First-principles data

According to PET-OMAD-S (machine-learned potential), the (0 0 1) AgCu2Sn surface (space group Cmcm) (6.6 Å film) has a surface energy of 0.93 J/m2.

According to r²SCAN, the (1 0 0) ThRhSi3 surface (space group I4mm) (4.2 Å film) has a surface energy of 1.36 J/m2.

According to GGA-PBEsol, the (0001) beta-trisilicon tetranitride surface (4.4 Å film) (remark: doubtful: it includes the strain energy of another functional's geometry) has a surface energy of 3.03 J/m2. Measurements on Si3N4 (phase not stated) find a mean surface energy of 1.8 J/m² (clean powder surface).

According to AM05, the (10-10) facet of dimagnesium stannide (Mg2Sn) (space group P-62m) (9.7 Å film) (remark: doubtful: it includes the strain energy of another functional's geometry) has a surface energy of 0.66 J/m2.

According to GGA-PBE, the (111) surface of Pd (space group Fm-3m) (4.6 Å film) has a surface energy of 1.32 J/m2. Experimentally, Pd (fcc, Fm-3m) has a mean surface energy of 2.1 J/m².

At the PET-OMAD-S (machine-learned potential) level, the (001) surface of Au (space group Fm-3m) (14.6 Å film) shows a surface energy of 1.21 J/m2. When Au (Fm-3m) is measured, the mean surface energy is 1.37 J/m² (in ultra high vacuum or helium).

According to GGA-PBEsol, the (1 0 0) body-centered tetragonal indium metal surface (15.4 Å film) has a surface energy of 0.53 J/m2. In experiments on In (I4/mmm), the mean surface energy is 0.63 J/m² (generally measured just below melting point).

At the GGA-PBE level, the (11-20) wurtzite indium monoarsenide surface (space group P63mc) (8.5 Å film) (remark: doubtful: it includes the strain energy of another functional's geometry) shows a surface energy of 0.39 J/m2. When InAs (F-43m) is measured, the surface energy is 0.43 J/m² (single crystal, (110) face, indentation).

According to GGA-PBEsol, the (11-20) gamma-molybdenum monocarbide surface (space group P-6m2) (4.3 Å film) has a surface energy of 3.78 J/m2.

According to GGA-PBEsol, the (10-10) facet of zinc telluride (ZnTe) (space group P6422) (13.5 Å film) has a surface energy of 0.34 J/m2. As measured, ZnTe (F-43m) has a surface energy of 0.56 J/m² ((110) face, fracture energy, fracture experiments).

At the PET-OMat-S (machine-learned potential) level, the (0 0 1) facet of ruthenium oxide (RuO2) (space group Pa-3) (4.8 Å film) shows a surface energy of 1.38 J/m2.

At the GGA-PBE level, the (1 0 0) Mn2SiGe surface (space group P21) (4.6 Å film) shows a surface energy of 1.45 J/m2.

At the GGA-PBE level, the (11-20) CdSiN2 surface (space group R3m) (4.8 Å film) shows a surface energy of 0.66 J/m2.

At the MEAM (force field) level, the (110) surface of AlN (space group F-43m) (10.9 Å film) shows a surface energy of 1.80 J/m2.

At the PET-MAD-S 1.6 (machine-learned potential) level, the (11-20) InBAs2 surface (space group R3m) (3.8 Å film) shows a surface energy of 0.22 J/m2.

According to GGA-PBE, the (1 0 0) HInO2 surface (space group Pmn21) (8.3 Å film) has a surface energy of 1.14 J/m2.

According to revPBE, the (0 1 0) VSi surface (space group Amm2) (10.5 Å film) (remark: doubtful: it includes the strain energy of another functional's geometry) has a surface energy of 1.97 J/m2.

At the BLYP level, the (0 0 1) PdNi5Al6 surface (space group C2/m) (6.1 Å film) (remark: doubtful: it includes the strain energy of another functional's geometry) shows a surface energy of 1.09 J/m2.

At the GGA-PBEsol level, the (11-20) surface of GaAl3P3As (space group R3m) (5.8 Å film) (remark: doubtful: it includes the strain energy of another functional's geometry) shows a surface energy of 0.96 J/m2.

According to PET-OMAD-S (machine-learned potential), the (10-10) HfTaC2 surface (space group R-3m) (5.6 Å film) has a surface energy of 3.92 J/m2.

According to GGA-PBEsol, the (11-20) AlCo surface (space group P-6m2) (5.4 Å film) has a surface energy of 2.21 J/m2.

At the GGA-PBEsol level, the (1 1 1) Pt3Au surface (space group Pm-3m) (4.6 Å film) (remark: doubtful: it includes the strain energy of another functional's geometry) shows a surface energy of 1.77 J/m2.

According to r²SCAN, the (1 1 0) chalcopyrite magnesium silicon arsenide surface (10.5 Å film) (remark: doubtful: it includes the strain energy of another functional's geometry) has a surface energy of 0.75 J/m2.

At the GGA-PBE level, the (11-20) TaNbC2 surface (space group P-6m2) (3.7 Å film) shows a surface energy of 2.10 J/m2.